First-principles data

LaGeO2N [C2/c] (no spin) was studied in PBE, where its formation energy equals -1.92 eV/atom. Within r²SCAN, Cs2LiInF6 [R-3m] is found to have an atomic volume of 17.0 A^3/atom. LiAc2TaO6 [P2_1/c] was studied in HSE06, where its atomic volume equals 13.5 A^3/atom. Within r²SCAN, RbFeO4(CO)2 [P-421m] is found to have an atomic volume of 18.5 A^3/atom. Sm3Hg5 [Cmcm] was studied in r²SCAN, where its formation energy equals -0.57 eV/atom. Within HSE06, Te2S [C2] is found to have a theoretical minimum vertical gap between the valence and conduction bands of 1.43 eV. Within optB86b-vdW, AgPb2Au3S4 [P-1] is found to have a formation energy of -0.24 eV/atom. YBiTe3 [R3m] was studied in HSE06, where its theoretical energy band gap equals 1.41 eV. Within PBE0, ReO3-type CaZrF6 is found to have a formation energy of -4.04 eV/atom. Within r2SCAN+rVV10, Ba3Ge4C2 [Ibam] is found to have a K0 of 39 GPa. Li5CuSe3 [Imm2] was studied in HSE06, where its atomic volume equals 17.3 A^3/atom. Fe5Co4Sn [R-3m] was studied in r²SCAN, where its formation energy equals -0.02 eV/atom. Within PBE, Ac2Pt2Sn [P4/mbm] is found to have a D_calc of 11.75 g/cm3, a signed distance to the hull of all other phases (positive above) of 19 meV per atom, a cohesive energy of 5.35 eV/atom and a total density of states (TDOS) at EF of 0.47 per eV per atom. BaTiO3 [P-3m1] was studied in r²SCAN, where its D_calc equals 5.81 g/cm3 and its cohesive energy equals 6.42 eV/atom. In the lab, BaTiO3 (phase II) shows a density of 6.02 g/cm³ (calculated density, as from X-ray cell). Within r2SCAN+U, Ni6MnO7 [C2/m] is found to have a D_calc of 6.56 g/cm3 and a signed distance to the hull of all other phases (positive above) of 6 meV per atom. Within r2SCAN+U, NiVO3 [Cc] is found to have an atomic volume of 9.9 A^3/atom.